amorphous silicon gallium oxide (Ga/(Si+Ga) = 0.24) | r²SCAN+rVV10 (remark: a learned potential made the glass) | average Ga Born effective charge Z*: 2.67 e | average O Born effective charge Z*: -1.64 e | average Si Born effective charge Z*: 3.22 e
amorphous 93SiO₂–7TiO₂ (mol%) | r²SCAN+rVV10 (remark: a learned potential made the glass; the cells have voids) | average O Born effective charge Z*: -1.64 e | average Si Born effective charge Z*: 3.26 e | average Ti Born effective charge Z*: 3.54 e
amorphous GeSiZnTiOx (Ge:Si:Zn:Ti = 73:11:10:6) | r²SCAN+rVV10 (remark: a learned potential made the glass) | average Ge Born effective charge Z*: 3.36 e | average O Born effective charge Z*: -1.73 e | average Si Born effective charge Z*: 3.44 e | average Ti Born effective charge Z*: 3.87 e | average Zn Born effective charge Z*: 2.08 e
amorphous YHfTaOx (Y:Hf:Ta = 49:28:23) | r²SCAN+rVV10 (remark: a learned potential made the glass) | average Hf Born effective charge Z*: 4.89 e | average O Born effective charge Z*: -2.43 e | average Ta Born effective charge Z*: 5.56 e | average Y Born effective charge Z*: 3.91 e
amorphous SnZnGaOx (Sn:Zn:Ga = 65:25:10) | r²SCAN+rVV10 (remark: a learned potential made the glass) | average Ga Born effective charge Z*: 3.03 e | average O Born effective charge Z*: -2.07 e | average Sn Born effective charge Z*: 4.08 e | average Zn Born effective charge Z*: 2.23 e
amorphous SiGeTiBOx (Si:Ge:Ti:B = 54:22:16:8) | r²SCAN+rVV10 (remark: a learned potential made the glass; the cells have voids) | average B Born effective charge Z*: 2.40 e | average Ge Born effective charge Z*: 3.37 e | average O Born effective charge Z*: -1.71 e | average Si Born effective charge Z*: 3.36 e | average Ti Born effective charge Z*: 3.92 e
amorphous As24Sb21Ge9Se46 | r²SCAN+rVV10 (remark: a learned potential made the glass) | average As Born effective charge Z*: 0.28 e | average Ge Born effective charge Z*: 2.34 e | average Sb Born effective charge Z*: 2.45 e | average Se Born effective charge Z*: -1.70 e
amorphous zirconium titanium hafnium oxide (Zr0.67Ti0.21Hf0.12O2) | r²SCAN+rVV10 (remark: a learned potential made the glass) | average Hf Born effective charge Z*: 5.17 e | average O Born effective charge Z*: -2.58 e | average Ti Born effective charge Z*: 4.79 e | average Zr Born effective charge Z*: 5.28 e
amorphous SiN (atomic ratio Si:N = 46:54, density 2.994 g/cm³) | r²SCAN+rVV10 (remark: a learned potential made the glass) | average N Born effective charge Z*: -2.61 e | average Si Born effective charge Z*: 3.06 e